Computed values

BaV3O8 (P-1) / r2SCAN+U and HSE06 / clamped-ion dielectric permittivity ε(∞) 4.47 / lattice contribution to the permittivity ε_latt 19.8 / real part of the refractive index 2.12 / n_max − n_min 0.175 / reflectivity below the band gap 0.128 / optical polarizability 20.5 Å³ per formula unit